Calculated properties

Within r2SCAN+rVV10, SiBOxNy glass (Si:B = 59:41, O:N = 89:11) (remark: a learned potential made the glass) is found to have a material density of 2.145 g/cc, a Young's modulus E of 58.5 GPa, an average coordination number of the cations of 3.55, an average distance between bonded atoms of 1.551 angstrom and an E_form of -2.55 eV/atom.
Within r2SCAN meta-GGA, AlSiYOxNy glass (Al:Si:Y = 68:20:12, O:N = 88:12) (remark: a learned potential made the glass) is found to have a static dielectric constant of 9.44.
C–H glass (95 at.% C and 5 at.% H, mass density 3.389 g cm⁻³) was studied in r2SCAN+rVV10 (remark: a learned potential made the glass), where its Young's modulus E equals 919 GPa, its average coordination number equals 3.87, its average distance between bonded atoms equals 1.511 angstrom, its E_form equals 0.602 eV/atom and its p equals 28 GPa.
Within r2SCAN meta-GGA, Ga0.37Zn0.33In0.3O1.33 glass (remark: a learned potential made the glass) is found to have a static dielectric constant of 13.1.
La0.51Zr0.42Ge0.07O1.745 glass was studied in r2SCAN with HSE06's shift (remark: a learned potential made the glass), where its theoretical Tauc gap equals 5.19 eV and its refractive index n at λ = 633 nm equals 2.067.
Within r2SCAN meta-GGA, Hf0.62La0.22Y0.16O1.81 glass (remark: a learned potential made the glass) is found to have a static dielectric constant of 21.7.
Within r2SCAN with HSE06's shift, amorphous In51Zn49 oxide (remark: a learned potential made the glass) is found to have a refractive index n at λ = 633 nm of 2.165.
Within r2SCAN meta-GGA, In0.66Hf0.23Al0.11O1.615 glass (remark: a learned potential made the glass) is found to have a static dielectric constant of 16.5.
Within r2SCAN+rVV10, SiBOxNy glass (Si:B = 58:42, O:N = 82:18) (remark: a learned potential made the glass) is found to have a material density of 2.179 g/cc, a Young's modulus E of 65.2 GPa, an average coordination number of the cations of 3.56, an average distance between bonded atoms of 1.556 angstrom and an E_form of -2.40 eV/atom.
Within r2SCAN with HSE06's shift, Sn0.56Zn0.23In0.21O1.66 glass (remark: a learned potential made the glass) is found to have a theoretical Tauc gap of 2.17 eV and a refractive index n at λ = 633 nm of 2.095.
Within r2SCAN with HSE06's shift, amorphous Al58Zr35Hf7 oxide (remark: a learned potential made the glass) is found to have a theoretical Tauc gap of 5.44 eV and a refractive index n at λ = 633 nm of 1.932.
SiAlOxNy glass (Si:Al = 60:40, O:N = 70:30) was studied in a learned potential, where its mass density ρm equals 2.724 g/cc, its number density (ρN) equals 81.31 atoms/nm³ and its average coordination number of the cations equals 4.086.
amorphous W51N26Zr23 was studied in r2SCAN meta-GGA (remark: a learned potential made the glass), where its material density equals 12.89 g/cc, its average coordination number equals 10.4, its average distance between bonded atoms equals 2.785 angstrom and its E_form equals -0.330 eV/atom.
Within r2SCAN with HSE06's shift, Sn0.39Ga0.32Zn0.29O1.55 glass (remark: a learned potential made the glass) is found to have a refractive index n at λ = 633 nm of 2.024.
Si0.79Al0.21O1.895 glass was studied in r2SCAN meta-GGA (remark: a learned potential made the glass), where its static dielectric constant equals 4.25.
Ge0.41As0.2Te0.39 glass was studied in r2SCAN meta-GGA (remark: a learned potential made the glass), where its static dielectric constant equals 24.0.